Bi3Al2Ga2Sb (No. 5) / TPSSh (remark: doubtful: the k-mesh, or the interpolation on it, may be too coarse) / calculated energy band gap: 0.2 eV